Calculations on the reaction Mo(C6H6)2 → Mo(C6H6)* + C6H6 at a full inhibitor layer of bis(dimethylamino)dimethylsilane (bound by SiMe2(NMe2)2 + H* → SiC4H12N* + C2H7N; 1.8 per nm²), less one molecule per cell, on a-Al2O3 (7.2 OH/nm²) (surface cell area 1.11 nm², p = 10 Pa) with transition-state theory on HSE06-D3(BJ)//r2SCAN+rVV10 (remark: not checked against measurements; a structure isn't fully relaxed; from a constrained structure, not a true saddle; one patch of a glass that a learned potential made; the slab has a lower form; the true top may be higher; with estimated vibrations) yield a log10 of the reactive sticking coefficient at 250 °C of -16.6.
With transition-state theory on r2SCAN+rVV10, we obtain for the reaction N-H* + MoO2Br2 → N-MoO2Br* + HBr on NH2/NH3-terminated AlN(0001), with NH2 on 3/4 and NH3 on 1/4 of the topmost Al atoms (surface cell area 1.00 nm², p = 10 Pa) (remark: this method missed its lab check on sticking probabilities; the polar slab has an unscreened field) a log10 of the reactive sticking coefficient at 250 °C of -3.7.